DFT results

r²SCAN+rVV10 run on P42/nmc tetragonal Hf0.5Zr0.5O2, Na on 6.25% of cation sites, compensating O vacancies on 4.69% of O sites, cell and ions relaxed to zero stress, single Hf15Zr15Na2O61 SQS cell (remark: the tetragonal cell is distorted, and is tetragonal only on average) finished: mean Z* of Na = 1.14 e, mean Z* of Hf = 5.21 e, mean Z* of Zr = 5.34 e, mean Z* of O = -2.63 e